First-principles data

* SrTiO3 (perovskite, 8 f.u. cell, 4 Ca in place of Sr), single quasi-random structure, (111) layer under +2% equibiaxial strain, sp. gr. P1: r²SCAN+rVV10 (remark: not checked against measurements) Ca effective coordination number 8, maximum Ca displacement from the ideal position 0.53 Å, mean bond distance around Ti 1.943 Å, shortest Ti bond length 1.808 Å, Ti effective coordination number 5.4, maximum Ti displacement from the ideal position 0.23 Å